Computed values

With DFT-PBEsol, we obtain for monoclinic Ge<sub>4</sub>Bi<sub>3</sub>SbTe<sub>10</sub> (Pm) (remark: doubtful: the k-mesh, or the interpolation on it, may be too coarse) an energy of mixing from Ge2Sb2Te5 and Ge2Bi2Te5 in the Cm structure of 1.325 meV/atom.